{"compound": "NbW3", "space_group": "Fm-3m", "system": "neutral antisite Nb on the W sublattice (NbW) (next to 4 Nb and 4 W), 32-site supercell", "method": "MS1", "density of states within about 0.4 eV of the Fermi level [states/eV per atom]": 0.424}